Computed values

Calculations on huebnerite manganese tungstate (temperature: 300, mass of: Mn, mass: 183.8) with Boltzmann equation in r2SCAN+U, with Mn's mass set to 183.8 (remark: without scattering by spins) yield a lattice thermal conductivity along b at 300 K by the Boltzmann equation in r2SCAN+U, with one element's mass changed of 3.20 W/(m K) and a lattice thermal conductivity along c at 300 K by the Boltzmann equation in r2SCAN+U, with one element's mass changed of 7.59 W/(m K).
Calculations on ordered TiSb0.5P0.5 [P63/mmc] with r2SCAN, from the optical spectrum yield a plasma energy of the free electrons of 2.32 eV.
Calculations on the (100) Sc2NiGa8 surface [P4/mmm] (spin polarisation off) with DFT (r2SCAN) yield a surface energy of 1.11 J/m².
Calculations on chalcopyrite cadmium silicon arsenide with r2SCAN+rVV10 yield an energy of formation of -0.19 eV per atom. Measurements on it find a formation enthalpy of -74.5 kJ/mol.